Computed values

Formula; Space group; Method; Density of states within about 0.4 eV of the Fermi level [states/eV per atom]
Ti3Mo5; Im-3m; r2SCAN+rVV10; 1.188